Simulation summary

| formula | space group | case | method | remark | result |
|---|---|---|---|---|---|
| Cd2Zn3S2Te3 | R3m | +1.6% biaxial strain in the (0001) plane | PET-OMat-S+D3(BJ) (machine-learned potential) | - | lowest zone-center optical phonon frequency (negative if imaginary) 25.40 1/cm |
| ZrOHI | R-3m | on the lattice of ThOHI | rVV10 | without LO-TO splitting | highest optical phonon frequency at Γ 796 1/cm |